Calculated properties

AgLaMgSi2 (I-4m2, tetragonal), point defect V_Ag^0, 25-atom cell
functional: HSE06
density of states within about 0.4 eV of the Fermi energy: 0.301 states/eV per atom

Ti4Si2CN (P-3m1, trigonal), point defect Ge_Si, 1 in 8
functional: MS-B86bl
density of states within about 0.4 eV of the Fermi energy: 0.401 states/eV per atom

Ga4Nb2Ti (I4/mmm, tetragonal), Ti-site vanadium, 1 in 4
functional: r2SCAN+D3(BJ)
substitutional energy: 1.2 eV

In2SeS (P63mc), sheet, 4 layers
functional: LDA
harmonic mean of the directional hole effective masses: 2.867 m_e

(1 0 0) Ni2TbGe2 surface (I4/mmm, tetragonal), 8.0 Å film
functional: PBEsol
density of states within about 0.2 eV of the Fermi energy: 1.984 states/eV per atom
degree of spin polarisation around EF: -65.98 %
largest local spin magnetic moment μ_spin: 5.845 Bohr magnetons

(0 1 0) Zn8Pt2Mn surface (Immm, orthorhombic), 10.5 Å film
functional: r2SCAN+rVV10
remark: not the ground state
net magnetic moment μ: 0.3 Bohr magnetons per atom

ZnPd5 (P-62m, hexagonal)
functional: HSE06
density of states within about 0.4 eV of the Fermi energy: 0.905 states/eV per atom

Co7Rh (Fm-3m, cubic), point defect Mn_Rh, 1 in 4
functional: r2SCAN
remark: doubtful: two programs disagree under PBEsol
net μ_spin per cell: 59.12 Bohr magnetons
largest local spin magnetic moment μ_spin: 3.469 Bohr magnetons